MS0 gives Ga2Al2BSb5 [R3m, rhombohedral] (remark: doubtful: it includes the strain energy of another functional's geometry) a formation enthalpy of 0.0 eV atom⁻¹. LDA predicts that KICl2 [C2/c, monoclinic] (remark: doubtful: it includes the strain energy of another functional's geometry) has a formation enthalpy of -1.3 eV atom⁻¹. PBEsol predicts that CuSiSbS [R3m, rhombohedral] has a formation enthalpy of -0.2 eV atom⁻¹. PET-MAD-S 1.6 (machine-learned potential) predicts that In3AlP2N2 [Pmm2, orthorhombic] has a formation enthalpy of -0.3 eV atom⁻¹. PBEsol gives defect stannite ZnGa2S4 a formation enthalpy of -0.8 eV atom⁻¹. PBEsol+D3 gives InGa2AlN2P2 [Pm] a formation enthalpy of -0.4 eV atom⁻¹. r²SCAN+rVV10 gives γ-GaSe (remark: doubtful: it includes the strain energy of another functional's geometry) a formation enthalpy of -0.7 eV atom⁻¹. In experiments on GaSe (phase not stated), the formation enthalpy is -38 kcal/mol (298 K). PBEsol gives Cu2Si [P-62m] a formation enthalpy of 0.0 eV atom⁻¹. LDA gives AgInGeS4 [I-4, tetragonal] (remark: doubtful: it includes the strain energy of another functional's geometry) a formation enthalpy of -0.5 eV atom⁻¹. r2SCAN predicts that TiTaWGa [F-43m, cubic] has a formation enthalpy of -0.2 eV atom⁻¹. PET-OMAD-S (machine-learned potential) gives Ge4S3Te [R3m] a formation enthalpy of 0.0 eV atom⁻¹. mBEEF predicts that VNIBr3 [P-1] (remark: doubtful: it includes the strain energy of another functional's geometry) has a formation enthalpy of -0.5 eV atom⁻¹. rVV10 gives TiSHI [R3m, rhombohedral] a formation enthalpy of -0.9 eV atom⁻¹. vdW-DF-cx predicts that InSbS4 [I-4] (remark: doubtful: it includes the strain energy of another functional's geometry) has a formation enthalpy of -0.3 eV atom⁻¹. PET-MAD-S 1.6 (machine-learned potential) gives Ga4NAs2Sb [I-4, tetragonal] a formation enthalpy of -0.2 eV atom⁻¹. MS1 predicts that LaCoGe3 [I4mm] (remark: doubtful: it includes the strain energy of another functional's geometry) has a formation enthalpy of -0.7 eV atom⁻¹.